Calculated properties

| Crystal | System | Functional | Remark | Ground-state QTAIM charge of O [e] | Bader charge of O with the core hole (hole charge included) [e] | Bader electrons gained by the adsorbate upon core-hole creation (overestimates the charge transfer) |
|---|---|---|---|---|---|---|
| non-crystalline SiO<sub>2</sub> carrying 4.1 OH per nm² of surface | O atom (in H3OSi; bonded to H and Si; accepting an H bond from O, donating an H bond to O) of the adsorbed product of the step O-SiH2I* + H2O → O-SiH2(OH)* + HI (earlier: SiH2I2 binds at O-H and loses I as HI), surface coverage 0.69 nm⁻² | r2SCAN on r2SCAN+rVV10 geometries | one small patch, and a learned potential made the glass; the surface is metastable, as it has a lower form; the product may have lower forms | -1.50 | -0.91 | 0.16 |